- Si(110) surface with each topmost Si atom bonded to one F atom, etch step (*Si)SiF3 + *Si-F → *Si-*Si + SiF4(g) (SiF4 leaving, with a neighbour's F; once the site has reacted with 2 F2), 1.25 nm² cell: HSE06-D3(BJ)//r²SCAN+rVV10 (remark: its k-points omit Γ, so the gap may be too wide) calculated gap of the thin slab with its surface states (before the step) 2.46 eV, highest occupied level of the slab (before the step, relative to vacuum) -7.43 eV, lowest unoccupied level of the slab (before the step, relative to vacuum) -4.97 eV
- geminal-silanol-terminated α-quartz SiO₂(0001) (9.7 OH nm⁻²), etch step (*O)2SiF2 + HCl(g) + NH3(g) → (*O)SiClF2 + *OH + NH3(g) (HCl breaking the Si-O back bond, with NH3 as the proton's relay), 1.44 nm² cell: HSE06-D3(BJ)//r²SCAN+rVV10 (remark: the saddle covers only a later part of the step) calculated gap of the thin slab with its surface states (at the transition state) 7.09 eV
- β-Si₃N₄(0001) with NH₂ and NH coverages of 6.0 and 6.0 nm⁻², etch step (*N)2(*NH)HfF + H2O(g) → (*N)2HfF(OH)···*NH2 (H2O adding across the Hf-N back bond (to *NH); Hf in place of the reacting Si atom; the site also has a dative bond to *NH), 1.50 nm² cell: HSE06-D3(BJ)//r²SCAN+rVV10 calculated gap of the thin slab with its surface states (before the step) 4.33 eV, highest occupied level of the slab (before the step, relative to vacuum) -5.16 eV, lowest unoccupied level of the slab (before the step, relative to vacuum) -0.83 eV, calculated gap of the thin slab with its surface states (at the transition state) 4.41 eV, calculated gap of the thin slab with its surface states (with the products adsorbed) 4.43 eV
- Ge(111), with one Cl on each top Ge atom, etch step (*Ge)3GeCl + H2O(g) → (*Ge)2GeCl(OH) + *GeH (H2O breaking the Ge-Ge back bond), 1.25 nm² cell: HSE06-D3(BJ)//r²SCAN+rVV10 (remark: its k-points omit Γ, so the gap may be too wide) calculated gap of the thin slab with its surface states (before the step) 1.72 eV, highest occupied level of the slab (before the step, relative to vacuum) -6.53 eV, lowest unoccupied level of the slab (before the step, relative to vacuum) -4.81 eV, calculated gap of the thin slab with its surface states (at the transition state) 1.65 eV, calculated gap of the thin slab with its surface states (with the products adsorbed) 1.78 eV